With r2SCAN, we obtain for Nb3Ge on Ge(110) a γ_int of 0.671 J/m².
Calculations on an a-Ti0.9Ga0.1O1.95/4H-SiC gate stack with dielectric-dependent PBE0 (remark: a learned potential made the glass) yield a calculated gate dielectric bandgap of 4.77 eV.
Calculations on Ba2Bi2O5 (10-1) grown on Sb2Te3 (0001) with r2SCAN+rVV10 with HSE06 band edges yield a valence-band offset (Ba2Bi2O5 minus Sb2Te3) of -0.218 eV and a conduction-band offset (Ba2Bi2O5 minus Sb2Te3) of 2.30 eV.
With r2SCAN+rVV10, we obtain for the Sr-terminated orthorhombic perovskite-type SrZrO3 (101)–Ni (111) interface an interfacial spacing d of 2.43 Å.
With r2SCAN+rVV10, we obtain for a film of Ni3S2 (10-11) on BaWO4 (001) a shortest distance across the interface of 2.06 Å and an interfacial dipole energy of 0.810 eV.
With r2SCAN+rVV10 with HSE06 band edges, we obtain for RuS2 (100) grown on Cu3TaSe4 (100) a valence-band offset (RuS2 minus Cu3TaSe4) of -0.00965 eV and a conduction-band offset (RuS2 minus Cu3TaSe4) of -0.655 eV.
Calculations on a film of Pt (110) on YGe (001), lattice match 4 with r2SCAN+rVV10 yield an interfacial work of separation of 4.56 J/m², a shortest distance across the interface of 2.39 Å and a V_CPD of 2.17 eV.
With r2SCAN+rVV10, we obtain for a film of Ta (100) on Ba2ZrS4 (001) a shortest distance across the interface of 2.44 Å and an interfacial dipole energy of 1.47 eV.
Calculations on In0.5Ga0.5As/InAs0.25P0.75 on InP(001) with HSE06 with spin–orbit coupling yield a conduction-band offset (InAs0.25P0.75 minus In0.5Ga0.5As) of 0.177 eV, a valence-band offset (In0.5Ga0.5As minus InAs0.25P0.75) of 0.265 eV, a calculated bandgap of In0.5Ga0.5As of 0.652 eV and a calculated bandgap of InAs0.25P0.75 of 1.09 eV.
Calculations on BiGaO3 (001) grown on La2Si2O7 (011) with r2SCAN+rVV10 with HSE06 band edges yield a valence-band offset (BiGaO3 minus La2Si2O7) of 0.0590 eV and a conduction-band offset (BiGaO3 minus La2Si2O7) of -3.95 eV.
With r2SCAN+rVV10, we obtain for a film of Na (100) on NiSi (011), lattice match 4 an interfacial work of separation of 1.57 J/m², a shortest distance across the interface of 2.71 Å and a V_CPD of -2.11 eV.
Calculations on an a-Al0.8Ge0.2O1.6/GaN gate stack with r2SCAN with hybrid band edges (remark: a learned potential made the glass) yield a hole barrier height of 1.28 eV.
With r2SCAN+rVV10, we obtain for the baryte-type BaSO4 (001)–Au (111) interface (remark: this method failed a lab check: a work of adhesion's change between two substrates) an interfacial work of separation of 0.420 J/m², a work of adhesion (capped at twice the metal surface energy) of 0.425 J/m² and a contact angle of 131 degrees.
With r2SCAN+rVV10, we obtain for P63/mmc PdTe(10-10) on P63/mmc LaSeF(10-10), fit 3 a shortest distance across the interface of 2.81 Å and an interfacial dipole energy of 0.118 eV.
With r2SCAN with HSE06 band edges, we obtain for NiSi on InAlAs2(001) (remark: this method failed a lab check: a barrier's change between two contacts on one III–V crystal; this method failed a lab check: a barrier's change between two nitrides or other such compounds on Si or Ge) a Schottky barrier Φn of 0.611 eV and a Schottky barrier Φp of 0.749 eV.
Calculations on Al (111) on top of CaF2 (111) with r2SCAN+rVV10 with HSE06 band edges (remark: this method failed a lab check: a barrier's change between two metals on one substrate) yield a Schottky barrier Φn of 2.72 eV and a Schottky barrier Φp of 6.77 eV.
Calculations on GaInN2 (I-42d) with derived from HSE06 and from an estimate of the branch point (r2SCAN) yield a shifted BPE referenced to the bottom of the conduction band of 0.36 eV.
With r2SCAN, we obtain for the InP (001)–Sn interface a γ_int of 0.433 J/m².
With r2SCAN+rVV10, we obtain for a film of MoSi2 (001) on SiB3 (100), lattice match 2 (remark: this method failed a lab check: work of separation) an interfacial work of separation of 3.99 J/m².
With r2SCAN+rVV10, we obtain for a film of MgO (100) on Cu2MgSiS4 (010) an interfacial work of separation of 0.351 J/m², a shortest distance across the interface of 2.80 Å and an interfacial dipole energy of -0.161 eV.
Calculations on BaO2 (001) grown on ZnSiAs2 (100) with r2SCAN+rVV10 with HSE06 band edges yield a valence-band offset (BaO2 minus ZnSiAs2) of -2.12 eV and a conduction-band offset (BaO2 minus ZnSiAs2) of 0.0419 eV.
With r2SCAN+rVV10, we obtain for Im-3m Na(110) on P21/m TaSe3(10-1) an interfacial work of separation of 1.14 J/m², a shortest distance across the interface of 2.79 Å and a V_CPD of -2.36 eV.
Calculations on a film of HfO2 (011) (Pbca) on GaPO4 (10-10) with r2SCAN+rVV10 yield an interfacial work of separation of 1.29 J/m², a shortest distance across the interface of 1.77 Å and an interfacial dipole energy of -0.984 eV.
Calculations on a film of Ti5Si4 (001) on ErAuSn (100) with r2SCAN+rVV10 yield a shortest distance across the interface of 2.50 Å and an interfacial dipole energy of -0.459 eV.
With r2SCAN+rVV10, we obtain for Im-3m Nb(110) on P63/mmc VP(10-10) an interfacial work of separation of 4.26 J/m², a shortest distance across the interface of 2.40 Å and a V_CPD of -0.118 eV.
With r2SCAN+rVV10, we obtain for a film of Pt (100) on ZnTe (100) (remark: this method failed a lab check: work of separation) an interfacial work of separation of 2.71 J/m².
Calculations on Fm-3m PbS(100) on P4/nmm PbBrF(001), fit 2 with r2SCAN+rVV10 yield an interfacial work of separation of 0.265 J/m², a shortest distance across the interface of 3.42 Å and an interfacial dipole energy of 0.0745 eV.
With r2SCAN with hybrid band edges, we obtain for an a-Al0.5Be0.5O1.07N0.12/GaN gate stack (remark: a learned potential made the glass; this method failed a lab check: barrier for electrons) an electron barrier height of 2.50 eV.
Calculations on a film of SnO (001) on AgCl (100) with r2SCAN+rVV10 yield an interfacial work of separation of 0.722 J/m², a shortest distance across the interface of 2.75 Å and an interfacial dipole energy of -1.09 eV.
With r2SCAN+rVV10 with HSE06 band edges, we obtain for ZrS2 on PtSe2 a conduction-band offset (ZrS2 minus PtSe2) of -0.821 eV.
Calculations on a film of CaCd2Sb2 (0001) on CaO2H2 (0001) with r2SCAN+rVV10 yield an interfacial work of separation of 0.394 J/m², a shortest distance across the interface of 2.33 Å and an interfacial dipole energy of 1.62 eV.
With r2SCAN+rVV10, we obtain for a film of Nb3Se4 (10-10) on AlAs (110) (remark: this method failed a lab check: work of separation) an interfacial work of separation of 0.941 J/m².